Simulation summary

formula  method  remark  E(adsorbed) − E(sheet) − ½E(N$_{2}$), deepest site [eV]  deepest-site energy with respect to the adsorbed atom on the undefected layer [eV]
one N atom on substrate-free graphene with a hexagonal six-vacancy cluster and O_C substitutions at its 6 rim sites  rev-vdW-DF2 on r²SCAN+rVV10 geometries  barely checked against measurements; bonds of the sheet break open; new bonds form within the sheet  1.80  -2.53